First-principles data

Calculations on gaseous MoSF⁻ (quintet, anion of: fluorosulfidomolybdenum) with PBE0-D3(BJ)//ωB97X-D3(BJ) (remark: a ground state's spin is unsure) yield an electronic energy of the triplet relative to the quintet of 0.38 eV. With r²SCAN-D4//ωB97X-D3(BJ), we obtain for gaseous MoH(CO)⁻ (quintet, anion of: carbonylhydridomolybdenum) (remark: a ground state's spin is unsure) an electronic energy of the triplet relative to the quintet of 0.11 eV.